Computed values

Compound	System	Functional	Sr effective coordination number	Average bond distance of Sr to its bonded neighbors [Å]	Zr effective coordination number	Average bond distance of Zr to its bonded neighbors [Å]	O effective coordination number	Average bond distance of O to its bonded neighbors [Å]
polar Pca2₁ phase of ZrO<sub>2</sub> with 3.12 cat.% Sr and compensating vacancies on 1.56% of O sites	on a (001) polar-phase template at 0% epitaxial strain, in its own energetically favored orientation, one Zr<sub>31</sub>SrO<sub>63</sub> quasirandom configuration	r2SCAN+rVV10	6.3	2.443	6.6	2.143	3.3	2.144